1. amorphous HfO2 with 6.7 OH per nm², tetrakis(dimethylamido)hafnium adsorbed on a full inhibitor layer of pivalic acid (bound by tBuCOOH + OH* → C5H9O2* + H2O; 3.3 per nm²), less one molecule per cell,, 1.19 nm² cell: HSE06-D3(BJ)//r2SCAN+rVV10 (remark: not checked against measurements; one patch of a glass that a learned potential made) non-dissociative adsorption energy (negative if bound) -1.14 eV
2. low-density amorphous InGaZnO₄ (5.24 g/cm³), Zn atom (bonded to 4 O; 3.89 Å from the defect) at an O vacancy holding one H (charge +1; as H on metal; the missing O was bonded to 1 In, 1 Ga and 1 Zn; nearest metals Ga at 1.5 Å, Zn at 2.4 Å, In at 3.3 Å, Zn at 3.4 Å and Zn at 3.4 Å): HSE06 on r2SCAN geometries (remark: such values missed their lab check; a learned potential made the glass) nuclear quadrupole coupling constant C_Q of ⁶⁷Zn -23.1 MHz
3. c-[C(C(C)(CH))CHCHC(CH₂)CHCH]* + O* → c-[C(C(C)₂)CHCHC(CH₂)CHCH]* + OH* on Ru(0001): rev-vdW-DF2 (remark: not checked against measurements) reaction energy relative to isolated adsorbed species, without coadsorbate interactions 0.62 eV
4. atomic chlorine adsorbed on molybdenum (111): rev-vdW-DF2 (remark: this method missed its lab check on binding energies) harmonic-oscillator adsorption free energy at 10 Pa, 200 °C -3.45 eV, harmonic-oscillator adsorption free energy at 10 Pa, 300 °C -3.25 eV, harmonic-oscillator adsorption free energy at 10 Pa, 400 °C -3.05 eV
5. am-SiO₂ with a surface OH concentration of 4.1 per nm², C atom (bonded to 3 H and Al; one of 2 alike) of intact adsorbed AlMe2(OiPr), at a coverage of 0.69/nm²: HSE06 ΔSCF on r2SCAN+rVV10 geometries (remark: not checked against measurements; one small patch, and a learned potential made the glass; the surface is metastable, as it has a lower form; at best metastable, as a reacted form is lower) C 1s binding energy shift relative to C bonded to 3 H and Al in gas-phase AlMe2(OiPr) -0.64 eV
6. cubic gallium(III) antimonide (F4̄3m), S substituting for Sb at an intrinsic stacking fault (ISF) on (111), q = +1: PBEsol on r2SCAN geometries (remark: not checked against measurements) dopant segregation energy at the site closest to the fault plane, taken from the side of the polar fault with the lower dopant energy, negative values meaning segregation is favored -0.010 eV
7. a-SiCN:H with 39 at.% H (modeled as Si₃₆N₂₂C₂₈H₅₄), reaction Si-CH3 + NH3 → Si-NH2 + CH4 of one molecule with one Si-CH3 bond, one bond selected for low ETS, r = 1.87 Å, θ(Si–C–X) = 109°/110°/114°, nearest neighbors of attacked Si: 2 N and 2 C, of leaving C: 3 H and 1 Si: r2SCAN on r2SCAN+rVV10 geometries (remark: the same calculation in r2SCAN+rVV10 missed its lab check on reaction energies; the glass is a bond-switching model) reaction energy ΔE (from the isolated molecule and bare glass, byproduct released as gas, negative if favorable) -0.94 eV
8. clean Si(001)-2×1 with rebonded SB steps, reaction SiH2Cl2(g) → SiHCl2* + H* (dissociative adsorption) at two neighbouring rebonded atoms at a step's foot (bare Si and bare Si), 4.73 nm² cell: r2SCAN+rVV10 (remark: this method missed its lab check on barriers; the steps were kept buckled, though a level form with spins is lower in some methods) barrier height referenced to the adsorbed state 0.21 eV, TS energy vs. separated reactants -0.41 eV, Ea,overall (largest energy increase from any state to a later one) 0.21 eV